DFT results

When ZrI4 [P-43m, no. 215] (+2% equibiaxial strain in (001)) is calculated with rev-vdW-DF2, the calculated band gap is 2.4 eV.
When NbCo2 [P63/mmc, no. 194] is calculated with PBE, the magnetic moment is 0.4 μB/atom.